Simulation summary

r2SCAN gives barium chromate (BaCrO4) [I41/amd] a mean electron mass of 1.44 m_e.
HSE06 gives a neutral boron monovacancy in BaGa2B2O7 [Cmcm] (cell size N_atoms = 24) a calculated widest gap near the Fermi level of 2.567 eV, a calculated gap between filled and empty levels of 2.545 eV, a net spin moment of the cell of 3 μB and a largest spin moment on one atom of 0.938 μB.
SevenNet-l3i5+D3(BJ) (machine-learned potential) gives Rb2MgCl2I2 [I4/mmm] a lowest optical phonon at the zone centre (negative if imaginary) of 39.09 cm⁻¹.
r2SCAN+SOC gives the (10-10) Rb2LiCrI6 surface [P-3m1] (d_slab = 6.8 Å) (remark: doubtful: differences from other cells or methods may come from unequal k-meshes, smearings or other settings) a largest orbital moment on one atom, in size of 0.053 μB.
PET-OMat-S (machine-learned potential) gives the (010) ordered Cs0.5Rb0.5Au surface [Amm2] (d_slab = 12.3 Å) a surface energy of 0.25 J/m2.
r2SCAN gives the (001) surface of SrZnGa2 [Cmcm] (6.7 Å film) a mean distance to the nearest neighbour of 2.812 Å, a distance between the film's outermost nuclei of 5.171 Å and a shortest distance between two atoms of 2.668 Å.
Stillinger-Weber (force field) predicts that ordered Cd0.4Hg0.4Zn0.2Se0.8S0.2 [Cm] has a shear modulus (Hill average) of 26.89 GPa, a Young's modulus (Hill average) of 70.00 GPa, a highest zone-centre vibration of the computed cell of 409.4 cm⁻¹, an energy of mixing from Cd2Hg2ZnS5 and Cd2Hg2ZnSe5 in the Cm structure of 3.236 meV/atom, a Poisson's ratio (Hill average) of 0.302 and a longitudinal speed of sound in a polycrystal of 3.788 km/s.
r2SCAN predicts that ZrRuRhGa [F-43m] has an energy of formation of -0.84 eV/atom.
PBEsol predicts that ordered AgInTe0.25Se1.75 [P1] has an energy of formation of -0.32 eV/atom.
r2SCAN+D3(BJ) predicts that a sheet of PbMn2Br6 [C2/m] (1 ML) has an electron affinity of 3.70 eV.
HISS predicts that the (010) face of lead(IV) sulfide (PbS2) [Pnnm] (d_slab = 10.5 Å) has an electron affinity of 3.11 eV.
HLE17 predicts that Cd4ZrTiO8 [P2221] has an onset of strong absorption (10 per μm) of 3.397 eV, a reflectance at 589 nm of 13.88 %, a refractive index at 589 nm of 2.188, an extinction coefficient at 589 nm of 0.000, a refractive index at 193 nm of 1.927 and an extinction coefficient at 193 nm of 1.151.
PBEsol+DMFT gives Pd substituting for Ag in CaAg2O4 [I41/a] (1 in 8) a largest lasting moment of a d shell in the paramagnet of 0.797 μB and a largest instantaneous moment of a d shell of 1.222 μB.
As measured, Pd (fcc, Fm-3m) has a mean surface energy of 2.1 J/m². PBEsol predicts that the (111) face-centered cubic palladium surface (d_slab = 8.9 Å) has a surface energy of 1.71 J/m2.
r2SCAN+SOC predicts that a neutral Pt-on-Mg antisite in MgPt2Si2 [C2/m] (30-atom cell) has a density of states within about 0.4 eV of the Fermi level of 0.281 states/eV per atom.
B3PW91 gives SZO (SrZrO3) [Pnma] a calculated widest gap near the Fermi level of 5.611 eV and a calculated gap between filled and empty levels of 5.611 eV.
r2SCAN+SOC predicts that a neutral Nb-on-Al antisite (site 3 of 6) in Ta2NbNi3Al6 [Cm] (36-atom cell) has a density of states within about 0.4 eV of the Fermi level of 0.611 states/eV per atom.
HSE06 gives gallium replacing aluminum in FeAlGe [P4/nmm] (1 in every 8 substituted) a density of states within about 0.4 eV of the Fermi level of 0.307 states/eV per atom.
rev-vdW-DF2 gives Ta substituting for Mo in Ti2WMoC3 [P1] (1 in 4) (remark: doubtful: it includes the strain energy of another functional's geometry) a substitution energy of -0.62 eV.
PBEsol+DMFT gives the (110) surface of Y3Rh2Ag [P4/mmm] (9.6 Å film) a largest lasting moment of a d shell in the paramagnet of 0.030 μB, a largest instantaneous moment of a d shell of 1.193 μB and a mass enhancement of the quasiparticles of 1.018.
PBEsol predicts that a neutral Ga vacancy in BaGa2O4 [Ama2] (42-atom cell, from the pure elements) has a defect formation energy of 7.85 eV.
MEAM (force field) gives CoPd [Pmma] an energy of mixing from Co and Pd in the P63/mmc structure of -143.5 meV/atom.
r2SCAN0+SOC predicts that a neutral zinc monovacancy (next to 1 S, 1 Se and 2 Te) in Zn6S3Se2Te [Cm] (cell size N_atoms = 36) has a calculated widest gap near the Fermi level of 2.146 eV and a calculated gap between filled and empty levels of 2.146 eV.
HSE06 gives Ir substituting for Si (site 3 of 3) in open-framework Si (Si24) [Cmcm] (1 in 60) a net spin moment of the cell of 1 μB and a largest spin moment on one atom of 0.126 μB.
HSE12s predicts that the (110) surface of Fe5CoNi4 [P4/mmm] (5.2 Å film) has a calculated band gap of 0.00 eV.
r2SCAN+D3(BJ)-ATM gives a neutral barium monovacancy in Ba2SrHf2O7 [I4/mmm] (cell size N_atoms = 24) a net spin moment of the cell of 2 μB and a largest spin moment on one atom of 0.272 μB.
HLE17 predicts that SrPb2C3O9 [C2] has a calculated band gap of 4.96 eV.
r2SCAN+rVV10 predicts that a neutral O interstitial in Ba3Ti2MnO9 [P-3m1] (45-atom cell, from the pure elements) has a defect formation energy of 2.16 eV.
PBEsol gives Hf substituting for Ta in AlB2-type TaB2 [P6/mmm] (1 in 8) a density of states within about 0.4 eV of the Fermi level of 0.300 states/eV per atom.
SevenNet-0 (machine-learned potential) predicts that chlorine replacing fluorine (site 1 of 3) in sodium hexafluoroscandate (Na3ScF6) [P21/c] (1 in every 24 substituted) has a substitution energy of 2.43 eV.
PBEsol gives C2Sn5Pb [Pmm2] a volume of 25.3 Å³/atom.
r2SCAN gives a neutral molybdenum monovacancy in Ni2Mo3O8 [P63mc] (relative to the pure elements, supercell of 26 atoms) a defect formation energy of 4.60 eV.